Simulation summary

When CsCl-type AlPd (+1.6% strain applied along the [110] axis) is calculated with MEAM (force field), the ΔE vs. the undeformed cell is 1.263 meV/atom and the uniaxial stress (+ tensile, − compressive) is 1.940 GPa. We ran r2SCAN meta-GGA on cubic K3Bi in Fm-3m (-1% uniaxial strain along [110]) and found that its ΔE vs. the undeformed cell is 0.239 meV/atom and its uniaxial stress (+ tensile, − compressive) is -0.178 GPa. We ran GGA-PBEsol on WO₃ in Pm-3m (-1.2% strain applied along the [111] axis) and found that its ΔE vs. the undeformed cell is 1.228 meV/atom and its uniaxial stress (+ tensile, − compressive) is -2.235 GPa. When Al₄As₃PO₁₆ in I-4 (-3% strain applied along the [001] axis) is calculated with GGA-PBE, the ΔE vs. the undeformed cell is 1.938 meV/atom and the uniaxial stress (+ tensile, − compressive) is -1.116 GPa. When Ti4C3N in Pm-3m (+3% uniaxial strain along [001], other dimensions held) is calculated with GFN1-xTB (tight binding), the ΔE vs. the undeformed cell is 11.65 meV/atom and the uniaxial stress (+ tensile, − compressive) is 11.62 GPa. We ran GGA-PBEsol on a 2D sheet of SnSSe (both in-plane lattice constants changed by +1.6%) and found that its ΔE vs. the undeformed cell is 4.815 meV/atom and its avg. in-plane σ2D (tension > 0) is 1.284 N/m. When WMo₂Pt₆ in C2/m (-2.4% [001] uniaxial strain, lateral dimensions fixed) is calculated with EAM (force field), the ΔE vs. the undeformed cell is 8.517 meV/atom and the uniaxial stress (+ tensile, − compressive) is -7.767 GPa. We ran MACE-MPA-0 (machine-learned potential) on Mn6InGaC2 in P4/mmm (+1.5% biaxial strain in the (001) plane) and found that its ΔE vs. the undeformed cell is 5.052 meV/atom and its average in-plane stress (tensile positive) is 4.308 GPa. When ordered Ge₀.₂₅Si₀.₇₅ in P-6m2 (+0.75% (11-20) biaxial strain) is calculated with GFN1-xTB (tight binding), the ΔE vs. the undeformed cell is 1.264 meV/atom and the average in-plane stress (tensile positive) is 1.185 GPa. We ran SevenNet-0 (machine-learned potential) on Sn8S2Se3Te3 in Pmm2 (+2% biaxial strain in the (010) plane) and found that its ΔE vs. the undeformed cell is 3.085 meV/atom and its average in-plane stress (tensile positive) is 0.818 GPa. When ordered CdS₀.₂₅Se₀.₇₅ in Cm (+2% strain applied along the [010] axis) is calculated with MACE-MPA-0 (machine-learned potential), the ΔE vs. the undeformed cell is 1.315 meV/atom and the uniaxial stress (+ tensile, − compressive) is 0.721 GPa. We ran SevenNet-l3i5 (machine-learned potential) on WC-type NbN in P-6m2 (+0.75% biaxial strain in the (11-20) plane) and found that its ΔE vs. the undeformed cell is 2.718 meV/atom and its average in-plane stress (tensile positive) is 5.188 GPa. We ran GFN1-xTB (tight binding) on ordered Si₀.₅Ge₀.₅ in Pmma (+2.4% strain applied along the [001] axis) and found that its ΔE vs. the undeformed cell is 3.227 meV/atom and its uniaxial stress (+ tensile, − compressive) is 1.904 GPa. When T2-V₅B₂Si (+1.2% strain applied along the [100] axis) is calculated with PET-OMat-S (machine-learned potential), the ΔE vs. the undeformed cell is 2.016 meV/atom and the uniaxial stress (+ tensile, − compressive) is 4.865 GPa. When ordered Sn₀.₂₅Ge₀.₇₅ in P-3m1 (-0.8% (0001) biaxial strain) is calculated with GFN1-xTB (tight binding), the ΔE vs. the undeformed cell is 1.283 meV/atom and the average in-plane stress (tensile positive) is -0.988 GPa. When wurtzite AlN in P6₃mc (-1.6% (10-10) biaxial strain) is calculated with GGA-PBEsol, the ΔE vs. the undeformed cell is 6.842 meV/atom and the average in-plane stress (tensile positive) is -6.501 GPa. When ordered ZnSe₀.₅Te₀.₅ in R3m (-2% (0001) biaxial strain) is calculated with Stillinger-Weber (force field), the ΔE vs. the undeformed cell is 11.19 meV/atom and the average in-plane stress (tensile positive) is -3.693 GPa. When hexagonal GaN (+1.5% (11-20) biaxial strain) is calculated with GGA-PBEsol, the ΔE vs. the undeformed cell is 5.309 meV/atom. When Zn₄SSe₂Te in Pmm2 (+2% [100] uniaxial strain, lateral dimensions fixed) is calculated with MACE-MPA-0 (machine-learned potential), the ΔE vs. the undeformed cell is 2.731 meV/atom and the uniaxial stress (+ tensile, − compressive) is 1.756 GPa. When ordered Mo₀.₅W₀.₅O₃ in Amm2 (-1.6% (001) biaxial strain) is calculated with GGA-PBEsol, the ΔE vs. the undeformed cell is 6.364 meV/atom and the average in-plane stress (tensile positive) is -4.564 GPa. We ran DFT-LDA on epsilon-FeSi (-1% (111) biaxial strain) and found that its ΔE vs. the undeformed cell is 3.581 meV/atom and its average in-plane stress (tensile positive) is -5.519 GPa. When Ti₃CN₂ in Immm (+1.2% (010) biaxial strain) is calculated with GFN1-xTB (tight binding), the ΔE vs. the undeformed cell is 3.647 meV/atom and the average in-plane stress (tensile positive) is 4.720 GPa. When Na₂CaSnO₄ in C2/m (+0.8% (010) biaxial strain) is calculated with DFT-LDA (remark: doubtful: it includes the strain energy of another functional's geometry), the ΔE vs. the undeformed cell is 4.247 meV/atom. We ran GGA-PBEsol on α-Si₃N₄ (+1% (0001) biaxial strain) and found that its ΔE vs. the undeformed cell is 2.993 meV/atom and its average in-plane stress (tensile positive) is 4.694 GPa.